Simulation summary

Formula & Space group & Case & Theory & Remark & Result \\
\hline
triclinic Ag2As2Rb4S7Se & P1 & intermediate pair & vdW-DF2 & doubtful: it includes the strain energy of another functional's geometry & interaction energy of the pair (negative for attraction) -0.004 eV \\
monoclinic Ba2GeTe5 & Cm & neutral germanium vacancy, 32-atom supercell & HSE12s & - & density of states within about 0.4 eV of the Fermi level 0.115 states/eV per atom \\
LaW8C9 & Cc & middle pair & PET-MAD-S 1.6 (machine-learned potential) & - & interaction energy of the pair (negative for attraction) 0.302 eV \\
trigonal CaCuIn & P31m & neutral copper-on-indium antisite defect, 27-atom simulation cell, with respect to the elemental phases & PBEsol & - & formation energy 1.07 eV \\